DFT results

[PET-OMat-S (machine-learned potential)] trigonal Ge3Si2C3 (No. 156), (11-20) surface plane, 8.2-Å-thick slab: surface energy γ = 0.9 J m⁻²
[GGA-PBE] monoclinic RuNiSi2 (No. 4), (001) surface plane, 9.1-Å-thick slab (remark: doubtful: it includes the strain energy of another functional's geometry): surface energy γ = 1.8 J m⁻²
[GGA-PBE] VAlO3 (R-3), (0001) surface, 9.1 Å film (remark: doubtful: it includes the strain energy of another functional's geometry): surface energy γ = 1.6 J m⁻²
[PET-OMAD-S (machine-learned potential)] rock-salt PbSe (No. 225), (001) surface plane, 12.5-Å-thick slab: surface energy γ = 0.2 J m⁻²
[EAM (force field)] trigonal PdNi2 (No. 164), (11-20) surface plane, 3.9-Å-thick slab: surface energy γ = 1.9 J m⁻²
[MACE-MPA-0+D3(BJ) (machine-learned potential)] orthorhombic PbSiO4 (No. 31), (100) surface plane, 6.0-Å-thick slab: surface energy γ = 0.4 J m⁻²
[GGA-PBEsol] InGaAlAs3 (P3m1), (11-20) surface, 4.1 Å film: surface energy γ = 0.5 J m⁻²
[GGA-PBE] chalcopyrite MgSiP2 (I-42d), (110) surface, 16.2 Å film: surface energy γ = 0.8 J m⁻²
[rev-vdW-DF2] HfSnS4 (Imma), (110) surface, 5.1 Å film (remark: doubtful: it includes the strain energy of another functional's geometry): surface energy γ = 0.5 J m⁻²
[GGA-PBE] zinc-blende InN, (110) surface plane, 10.6-Å-thick slab (remark: doubtful: it includes the strain energy of another functional's geometry): surface energy γ = 1.3 J m⁻²
[GGA-PBEsol] CaO, (001) surface plane, 9.6-Å-thick slab: surface energy γ = 0.7 J m⁻²; vs lab value: CaO (Fm-3m): mean surface energy = 1.31 J/m² (heat of solution)
[revPBE] IrNiGe2 (Pmn21), (100) surface, 3.6 Å film (remark: doubtful: it includes the strain energy of another functional's geometry): surface energy γ = 1.2 J m⁻²
[GGA-PBEsol] trigonal Zn2SSe (No. 156), (11-20) surface plane, 5.8-Å-thick slab: surface energy γ = 0.4 J m⁻²
[MACE-MPA-0 (machine-learned potential)] Pb6SSe5 (C2/m), (010) surface, 19.7 Å film: surface energy γ = 0.3 J m⁻²
[r2SCAN+D3(BJ)] trigonal GaAlN2 (No. 156), (11-20) surface plane, 6.3-Å-thick slab (remark: doubtful: it includes the strain energy of another functional's geometry): surface energy γ = 2.4 J m⁻²
[PET-OMat-S (machine-learned potential)] ilmenite-type ZnSnO3 (No. 148), (0001) surface plane, 4.8-Å-thick slab: surface energy γ = 0.3 J m⁻²
[GGA-PBE] monoclinic Fe2Co2Ni (No. 12), (001) surface plane, 10.9-Å-thick slab: surface energy γ = 2.6 J m⁻²
[LDA] NaCrSe2 (R-3m), (11-20) surface, 7.6 Å film (remark: doubtful: it includes the strain energy of another functional's geometry): surface energy γ = 0.9 J m⁻²
[GGA-PBEsol] Hf2NiCu (Amm2), (010) surface, 6.4 Å film: surface energy γ = 2.1 J m⁻²
[r²SCAN] Si3C (R3m), (11-20) surface, 8.2 Å film: surface energy γ = 1.0 J m⁻²
[LDA] Ga5AsSb4 (Cm), (010) surface, 8.5 Å film (remark: doubtful: it includes the strain energy of another functional's geometry): surface energy γ = 0.7 J m⁻²
[PET-MAD-S 1.6 (machine-learned potential)] trigonal SnGe2SeTe2 (No. 156), (11-20) surface plane, 4.2-Å-thick slab: surface energy γ = 0.2 J m⁻²
[MACE-MPA-0 (machine-learned potential)] trigonal Si2CGe (No. 156), (11-20) surface plane, 10.4-Å-thick slab: surface energy γ = 0.6 J m⁻²
[MACE-MPA-0 (machine-learned potential)] FeCo2Ni2 (C2/m), (100) surface, 7.1 Å film: surface energy γ = 2.4 J m⁻²